First-principles data

Ta5MoC3N3 [P3m1], -2% uniaxial strain along [11-20] by PBEsol -> mean transverse normal strain 0.484 %
CaCd2P2 [P-3m1], -2% biaxial strain in the (0001) plane by PBEsol -> strain component in the direction normal to (0001) 1.452 %
MoSTe [F-43m] by PBE (remark: doubtful: the average over energy may be far from the value at the Fermi level itself, and can even change the other way) -> mean density of states in a window of roughly ±0.4 eV centred on EF 0.697 states/eV per atom
Ba3Ti2SnO9 [P4/mmm], at 8 GPa by PBE -> a 4.020 Å, lattice parameter c 12.02 Å, crystal density 6.584 g/cm^3, ⟨dNN⟩ 2.152 Å, minimum distance from Ti to its nearest neighbors 1.951 Å, maximum distance from Ti to its first-shell neighbors 2.010 Å